Calculated properties

[GGA-PBE] InGaPAs in R3m, +1% biaxial strain in the (0001) plane: lowest ω_opt(Γ) (< 0 if imaginary) = 56.42 cm^-1
[DFT-LDA] GaInAsSb in P3m1, trigonal, +0.8% equibiaxial strain in (10-10): calculated Eg = 0.00 eV
[BLYP] ZnMgO2 in R-3m, rhombohedral: volume per atom = 10.2 Å³/atom
[rigid-ion Morse (force field)] Sr7CaTi8O24 in Pm-3m: volume per atom = 12.0 Å³/atom
[PET-OMAD-S (machine-learned potential)] spinel silicon nitride, +0.8% equibiaxial strain in (110): strain energy Es = 2.505 meV/atom, avg. in-plane stress (+ = tension) = 5.952 GPa
[GGA-PBEsol] Cd2SrAs2 in P-3m1, trigonal, -1.2% equibiaxial strain in (0001): volume per atom = 24.7 Å³/atom
[HSE06@PBE] Hf2ZnMgO6 in R3, rhombohedral: calculated Eg = 5.75 eV
[CHGNet 0.3.0 (machine-learned potential)] CsCl-type cobalt aluminide, at 3 GPa: volume per atom = 11.4 Å³/atom
[PET-OMAD-S (machine-learned potential)] alpha-diniobium carbide in Pnma, orthorhombic, +2.25% biaxial strain parallel to (001), zero out-of-plane strain: strain energy Es = 19.75 meV/atom, avg. in-plane stress (+ = tension) = 9.846 GPa
[SevenNet-0 (machine-learned potential)] Nb4Zr2C3N3 in P3m1, trigonal, +1.2% equibiaxial strain in (10-10): volume per atom = 11.8 Å³/atom
[r2SCAN meta-GGA] TiTa2HfSi4 in Pmm2, orthorhombic: density of electronic states g(E) within roughly 0.2 eV on either side of the Fermi level = 0.441 states/eV per atom
[r2SCAN meta-GGA] W2TeO9 in Cm, monoclinic (remark: doubtful): hole effective mass (harmonic mean over directions) = 1.756 m_e